formula; symmetry; case; theory; remark; work function [eV]
trigonal ZrTa2SiC4; P3m1, No. 156; (11-20) surface plane, 8.4 Å thick film; hybrid DFT (HSE06); doubtful: this k-mesh is coarse for a metal; 3.47
cubic CrMn2Si (chromium manganese silicide); Fm-3m, No. 225; (110) surface plane, 7.8 Å thick film; DFT-PBEsol; doubtful; 4.87
La2H5; I41/amd; (110) surface, 3.9 Å film; HISS; -; 1.84
tetragonal Mg-Rh compound Mg2Rh; I4/mmm, No. 139; (110) surface plane, 4.5 Å thick film; rVV10; -; 4.07
tetragonal Ru-Ni-Al compound RuNi4Al5; P4/m, No. 83; (101) surface plane, 10.7 Å thick film; DFT (r2SCAN); -; 4.54
tetragonal Hf4NbN4 (hafnium niobium nitride); I4/m, No. 87; (001) surface plane, 4.5 Å thick film; DFT (r2SCAN); -; 2.82
orthorhombic Au-Al compound AuAl; Pnma, No. 62; (100) surface plane, 12.4 Å thick film; DFT-PBEsol; -; 4.44
MgAu4CuAl2; R-3m; (10-10) surface, 5.1 Å film; DFT (r2SCAN); doubtful: the cells may differ in a second way, such as a distortion that only some of them made, so their differences needn't come from the stated change; 4.46
rhombohedral Ba-Pt-Ga compound Ba2PtGa; R3m, No. 160; (11-20) surface plane, 9.0 Å thick film; rev-vdW-DF2; -; 2.76
RhCoAl2; Fm-3m; (110) surface, 4.1 Å film; WC; -; 4.84
tetragonal Pd-Au-Bi compound Pd5Au4Bi; P4/mmm, No. 123; (110) surface plane, 9.5 Å thick film; DFT-PBEsol; -; 5.03
Heusler ScPd2Sn; Fm-3m, No. 225; (110) surface plane, 9.2 Å thick film; optB88-vdW; -; 4.04
orthorhombic Ti-W compound TiW; Cmme, No. 67; (010) surface plane, 6.8 Å thick film; TASK; -; 4.38
tetragonal BaMg2AuSi (barium magnesium gold silicide); I4mm, No. 107; (100) surface plane, 4.5 Å thick film; DFT (r2SCAN); -; 2.53
hexagonal Sr-In compound SrIn5; P6/mmm, No. 191; (11-20) surface plane, 10.3 Å thick film; hybrid DFT (HSE06); -; 3.56
Mn-Fe-Co compound MnFe3Co; -; thin (010)-oriented layer, approximately 8 Å thick, indexed in the ordered unit cell, with Pd on the outermost Mn sites; DFT (r2SCAN); -; 4.86
rhombohedral Au-Cu-Sn compound AuCu5Sn6; R-3, No. 148; (11-20) surface plane, 7.2 Å thick film; vdW-DF-cx; -; 4.18
orthorhombic YCuMnTe3 (yttrium copper manganese telluride); Cmcm, No. 63; nanosheet, 1 layer thick; r2SCAN+rVV10; -; 4.56
hexagonal Ca-Mg-Y compound Ca2Mg6Y; P6/mmm, No. 191; (11-20) surface plane, 13.6 Å thick film; hybrid DFT (HSE06); -; 3.61
tetragonal Th-Zn compound ThZn4; I4/mmm, No. 139; (100) surface plane, 8.4 Å thick film; HSEsol; -; 4.03
tetragonal CaLa2Cu2O6 (calcium lanthanum copper oxide); I4/mmm, No. 139; (101) surface plane, 11.1 Å thick film; vdW-DF3-opt1; -; 4.57
orthorhombic La2PdAs (lanthanum palladium arsenide); Cmcm, No. 63; (001) surface plane, 8.7 Å thick film; DFT-PBEsol; -; 3.04
CaScTaIr2; -; (100) film, about 9 Å thick, with Ru for the outermost Ir; hybrid DFT (HSE06); -; 3.65
CaPdIn2; Cmcm; (001) surface, 3.9 Å film; r2SCAN+SOC; -; 3.69